Computed values

| crystal | symmetry | functional | Debye temperature from elastic constants [K] |
|---|---|---|---|
| ordered Al₁.₅Ga₀.₅S₁.₅Se₁.₅ | R3, rhombohedral | r2SCAN meta-GGA | 409.3 |